Crystal; Case; Method; Remark; ΔE_rel at q = +3, initial geometry q = +2 [eV]; Huang–Rhys factor S for relaxation in charge state +3 from the geometry of charge state +2; Effective mode energy in charge state +3, one-dimensional +3/+2 configuration coordinate [meV]; ΔE_rel at q = +2, initial geometry q = +3 [eV]; Huang–Rhys factor S for relaxation in charge state +2 from the geometry of charge state +3; Effective mode energy in charge state +2, one-dimensional +3/+2 configuration coordinate [meV]
monoclinic hafnium oxide; Nb_Hf-V_O associate, O site surrounded by 3 Hf atoms averaging 2.08 Å away, m_tot(q = +3) = 0 μB, m_tot(q = +2) = 1 μB; HSE; "the pair isn't bound at some charges; such values missed their lab check"; 1.10; 28; 33; 1.12; 27; 36